DFT results

Formula & Space group & Method & Lowest zone-centre optic mode frequency (negative when imaginary) [1/cm] \\
\hline
GdGaO$_{3}$ & C2/m & DFT-PBEsol & 101.0 \\